HSE06 predicts that Fe on Si's site in Si2N2O (Cmc21) (net spin 5 μB at charge -1 and 4 μB at charge -2) (remark: such energies were too low in their lab check) has a vertical emission energy for radiative electron capture at charge state -1 of 1.19 eV, an E_abs for electron photoemission to the conduction band from q = -2 (vertical) of 2.74 eV, an E_em for hole capture at q = -2 (vertical, if radiative) of 3.86 eV and a vertical photoionization energy for hole emission from charge state -1 of 5.41 eV.